elementary step CHCHCCH* + * → CHCCHC* + H* on Ru(10-11) / harmonic transition-state theory on rev-vdW-DF2 (remark: this method missed its lab check on barriers) / log10 of the forward rate coefficient in s⁻¹ at 200 °C 9.0 / log10 of the forward rate coefficient in s⁻¹ at 300 °C 9.7 / log10 of the forward rate coefficient in s⁻¹ at 400 °C 10.2 / log10 of the backward rate constant in site⁻¹ s⁻¹ at 300 °C and unit coverages 6.0
surface reaction SiHN(C(CH3)(NCH3))(CH3)(ads) → Me-amd(ads) + SiH(ads) on Ir(111), Me-amd: N,N'-dimethylacetamidinate / harmonic transition-state theory on rev-vdW-DF2 (remark: this method missed its lab check on barriers) / log10 of the forward rate coefficient in s⁻¹ at 200 °C 10.9 / log10 of the forward rate coefficient in s⁻¹ at 300 °C 11.4 / log10 of the forward rate coefficient in s⁻¹ at 400 °C 11.6 / log10 of the backward rate constant in site⁻¹ s⁻¹ at 300 °C and unit coverages 8.0
elementary step CCHCHCCCHO* + * → CCHCHCCCO* + H* on Rh(211) / harmonic transition-state theory on r²SCAN+rVV10//rev-vdW-DF2 (remark: the same calculation in rev-vdW-DF2 missed its lab check on barriers; the slab's lower magnetic state isn't used) / log10 of the forward rate coefficient in s⁻¹ at 200 °C 8.2 / log10 of the forward rate coefficient in s⁻¹ at 300 °C 9.0 / log10 of the forward rate coefficient in s⁻¹ at 400 °C 9.6 / log10 of the backward rate constant in site⁻¹ s⁻¹ at 300 °C and unit coverages 7.1
the reaction MoO2Cl2* → MoOCl2* + O* on Mo(110) precovered with 6.2 O per nm², 1.12 nm² cell / harmonic transition-state theory on r²SCAN+rVV10//rev-vdW-DF2 (remark: the same calculation in rev-vdW-DF2 missed its lab check on clean surfaces' barriers; the layer rearranges into a higher form than its reference, and a lower one may exist; an adsorbed state may be short-lived; it may split as it lands) / log10 of the forward rate coefficient in s⁻¹ at 200 °C 5.6 / log10 of the forward rate coefficient in s⁻¹ at 300 °C 6.9 / log10 of the forward rate coefficient in s⁻¹ at 400 °C 7.9